Simulation summary

amorphous WN with one W atom replaced by In, site-averaged by PBEsol on r²SCAN geometries (remark: not checked against measurements; a learned potential made the glass; only 2 sites gave a value; sites were chosen for an easy hop of the host's atom) => barrier to hop into a neighbouring W vacancy 0.18 eV
amorphous W₄N with one W atom replaced by Ti, site-averaged by r²SCAN (remark: not checked against measurements; a learned potential made the glass; other atoms move most in some hops; sites were chosen for an easy hop of the host's atom) => barrier to hop into a neighbouring W vacancy 0.44 eV